DFT results

| crystal | symmetry | system | functional | remark | work function [eV] |
|---|---|---|---|---|---|
| (100) In<sub>2</sub>Pd<sub>7</sub>Ba<sub>3</sub> surface | C2/m, no. 12 | 14.0 Å thick layer | AM05 | - | 2.80 |
| (110) Al<sub>2</sub>Sr<sub>3</sub>Ge<sub>4</sub> surface | C2/m, no. 12 | 15.8 Å thick layer | HSE12 | doubtful: the differences between the cells may be largely numerical noise or rounding | 3.02 |
| (110) Cu<sub>2</sub>Ag<sub>3</sub> surface | I4/mmm, no. 139 | 7.9 Å thick layer | HSE12s | - | 4.08 |
| (010) Zn<sub>5</sub>Ir<sub>6</sub>Ge surface | Cmmm, no. 65 | 6.4 Å thick layer | r²SCAN | - | 4.97 |